## hexagonal Sb2Te in P-3m1, Ca substituting for Sb (site 1 of 3), 1 in 24
rVV10 results
electronic density of states near the Fermi level (within about 0.4 eV): 0.262 states/eV per atom

## Zr2In9 in P-3m1, trigonal, Ta dopant on a Zr site, 1-in-6 replacement
r2SCAN+SOC results
electronic density of states near the Fermi level (within about 0.4 eV): 0.406 states/eV per atom

## HfTiNbN3 in P3m1, trigonal, B dopant on a N site (next to 3 Hf and 3 Nb), 1-in-27 replacement
HSE12s results
remark: doubtful: the result may have an error that comes from the set-up or the analysis
electronic density of states near the Fermi level (within about 0.4 eV): 0.282 states/eV per atom

## trilayer nickelate La4Ni3O8
vdW-DF results
electronic density of states near the Fermi level (within about 0.4 eV): 0.328 states/eV per atom

## HfCo4Zn8 in C2/m, monoclinic, neutral interstitial H, periodic cell with 26 atoms
BEEF-vdW results
electronic density of states near the Fermi level (within about 0.4 eV): 0.670 states/eV per atom
spin polarization near the Fermi level: -32.99 %
total spin magnetic moment of the cell: 8.159 μ_B
highest spin magnetic moment among all atomic sites: 1.133 μ_B

## Ba2HfMoO6 in Fm-3m, neutral Ba vacancy, 40-atom cell
AM05 results
electronic density of states near the Fermi level (within about 0.4 eV): 0.428 states/eV per atom
total spin magnetic moment of the cell: 0.004 μ_B
highest spin magnetic moment among all atomic sites: 0.001 μ_B

## RbEuO2 in R-3m, rhombohedral, neutral Eu self-interstitial, periodic cell with 28 atoms
DFT (PBEsol) results
electronic density of states near the Fermi level (within about 0.4 eV): 1.595 states/eV per atom
spin polarization near the Fermi level: 100 %
total spin magnetic moment of the cell: 51 μ_B
highest spin magnetic moment among all atomic sites: 6.394 μ_B

## BaPdGe2 in R-3m, rhombohedral
HSE06 hybrid DFT results
electronic density of states near the Fermi level (within about 0.4 eV): 0.276 states/eV per atom

## Ti2Pd3Ag in P4mm, tetragonal, Pt dopant on an Ag site, 1-in-4 replacement
r2SCAN meta-GGA results
electronic density of states near the Fermi level (within about 0.4 eV): 0.497 states/eV per atom

## Pt2ZnSi2 in C2/m, Ge substituting for Si, 25% Ge
AM05 results
electronic density of states near the Fermi level (within about 0.4 eV): 0.276 states/eV per atom

## FeTi2Si2 in C2/m, Ga substituting for Si (next to 3 Fe, 1 Si and 5 Ti), 1 in 12
r2SCAN+SOC results
remark: doubtful: the average over energy may be far from the value at the Fermi level itself, and can even change the other way
electronic density of states near the Fermi level (within about 0.4 eV): 0.603 states/eV per atom

## Mg3AlSc2Cd2 in Immm, orthorhombic
LAK results
electronic density of states near the Fermi level (within about 0.4 eV): 0.424 states/eV per atom